CH3N(CH3)CCH2 adsorbed on Al/Ni-terminated NiAl(110) by rev-vdW-DF2 (remark: this method missed its lab check) => formation energy (against CH4(g), NH3(g) and H2(g)) 3.86 eV
Al(acac) adsorbed on Ru(10-11), acac: acetylacetonate by optB88-vdW//rev-vdW-DF2 (remark: the same calculation in rev-vdW-DF2 missed its lab check) => formation energy (against Al(s), CH4(g), H2O(g) and H2(g)) 1.14 eV
F on O's site in amorphous In-Zn oxide (In:Zn = 1:3), at an O site originally bonded to Zn at 1.93 Å, Zn at 2.02 Å, Zn at 2.03 Å, In at 2.11 Å, Fermi level at the conduction band minimum, against ½F2 and ½O2 by HSE (remark: a learned potential made the glass; not checked against measurements; one site in one model; in a larger cell the conduction band may take its electrons) => formation energy (charge -1) 0.85 eV
amorphous indium zinc oxide (1:1 In:Zn) with one O replaced by Cl, O site, originally CN = 3 with r(O–In) = 2.08, 2.12, 2.15 Å, E$_C$ − E$_F$ = 0, w.r.t. ½Cl$_2$ and ½O$_2$ by HSE06 (relaxed in HSE06) (remark: a learned potential made the glass; not checked against measurements; one site in one model; may include the glass's own relaxation; includes a lasting rearrangement of the glass) => formation energy (charge +1) 1.32 eV
Ta(NH2)Cl3 adsorbed on N-terminated ε-TaN(10-11) by r2SCAN+rVV10//rev-vdW-DF2 (remark: the same calculation in rev-vdW-DF2 missed its lab check; some starts fell apart, so it may be short-lived) => formation energy (against Ta(s), HCl(g), NH3(g) and H2(g)) -7.63 eV
O$_2$ molecule at an interstitial site in amorphous InGaZnO with an In:Ga:Zn ratio of 1:3:6, E$_F$ = E$_{CBM}$, with respect to O$_2$(g), site bordering a void, geometry at charge 0: spin-triplet O$_2$, both O atoms without metal bonds by HISS (remark: a learned potential made the glass; not checked against measurements, and a related check on crystals missed; without dispersion; one site in one model) => formation energy (charge 0) 0.31 eV, formation energy (charge -1) -0.38 eV, formation energy (charge -2) -1.42 eV
V_O defect in the interface region of a-HfO$_2$ on a-SiO$_2$, distance to interface 1 = 3.1 Å, in a-SiO$_2$, Si coordination number 2, E$_F$ − E$_{VBM}$(a-HfO$_2$) = 0, μ from the O$_2$ molecule by HISS (remark: one site in one model; not checked against measurements) => formation energy (charge +2) -0.30 eV, formation energy (charge +1) 3.62 eV, formation energy (charge 0) 6.46 eV, formation energy (charge -1) 12.15 eV, formation energy (charge -2) 18.49 eV
c-CH$_2$CH$_2$CH$_2$CH$_2$CH on CoSi$_2$(110) with mixed Co/Si termination by rev-vdW-DF2 (remark: this method missed its lab check) => formation energy (against CH4(g) and H2(g)) 3.28 eV
N_O in amorphous In-Ga-Zn-O (In:Ga:Zn = 3:1:2), O site, originally CN = 3 with r(O–In) = 2.03, 2.05, 2.08 Å, E$_C$ − E$_F$ = 0, w.r.t. ½N$_2$ and ½O$_2$ by r²SCAN (remark: a learned potential made the glass; not checked against measurements, and a related check on crystals missed; one site in one model; the holes would rather be in the valence band) => formation energy (charge +1) 6.24 eV
Al(C2H5)2Cp adsorbed on Al-terminated Al3Ta(110) by optB88-vdW//rev-vdW-DF2 (remark: the same calculation in rev-vdW-DF2 missed its lab check; some starts fell apart, so it may be short-lived) => formation energy (against Al(C2H5)2Cp(g)) -0.99 eV, formation energy (against Al(s), CH4(g) and H2(g)) 7.43 eV
Pt(CH$_3$) adsorbate on Pt(111) by r2SCAN+rVV10//rev-vdW-DF2 (remark: the same calculation in rev-vdW-DF2 missed its lab check) => formation energy (against Pt(s), CH4(g) and H2(g)) 1.04 eV
CH3CH(CH3)NC(CH3)NC(CH)CH3 adsorbed on Co/Si-terminated CoSi(100) by optB88-vdW//rev-vdW-DF2 (remark: the same calculation in rev-vdW-DF2 missed its lab check) => formation energy (against CH4(g), NH3(g) and H2(g)) 6.28 eV
N_O in amorphous In-Ga-Zn-O (In:Ga:Zn = 2:1:2), relative to half a molecule each of N$_2$ and O$_2$, electron chemical potential at the CBM, O site with original nearest neighbours Zn at 2.03, 2.08 Å and In at 2.11, 2.25 Å by HSE (remark: a learned potential made the glass; not checked against measurements, and a related check on crystals missed; a single hole may be bound too weakly; one site in one model) => formation energy (charge 0) 4.65 eV
ZnO adsorbate on Mo(110) by RPBE//rev-vdW-DF2 (remark: the same calculation in rev-vdW-DF2 missed its lab check; some starts fell apart, so it may be short-lived) => formation energy (against Zn(s), H2O(g) and H2(g)) -0.57 eV
CHCHCHCC adsorbed on Al-terminated RuAl(100) precovered with 5.6 Cl per nm², 1.07 nm² cell by RPBE//rev-vdW-DF2 (remark: the same calculation in rev-vdW-DF2 missed its lab check on clean surfaces; the surface itself rearranges; the search may have missed a lower arrangement of the layer) => formation energy (against CH4(g) and H2(g)) 8.81 eV, change in adsorption energy from the clean surface (positive if weaker) 0.62 eV
an O vacancy holding two H in amorphous In-Zn oxide (In:Zn = 2:1), mean over sites, Fermi level at the conduction band minimum, against ½O2 and ½H2 by HSE06 (relaxed in HSE06) (remark: a learned potential made the glass; not checked against measurements) => formation energy (charge +2) 1.39 eV, formation energy (charge 0) 3.38 eV